Calculated properties

Formula  System  Method  Lattice component of thermal conductivity (κ_l) [W/(m·K)]  Lattice thermal conductivity κ_pure of isotopically pure material [W/(m·K)]  Lattice thermal conductivity κ_L for 100 nm grains [W/(m·K)]  Phonon thermal diffusivity D_ph [mm²/s]  C_V [MJ/(m³ K)]  Heat-capacity-weighted anharmonic linewidth (% of frequency)
cobaltite (cobalt sulfarsenide)  calculated at 600 K  DFT-r2SCAN  13  13  9.2  4.8  2.78  0.57